Calculated properties

formula & space group & case & theory & volume [Å³ per atom] \\
\hline
Si2CN4 & Aea2 & -3% biaxial strain in the (010) plane & r²SCAN & 13 \\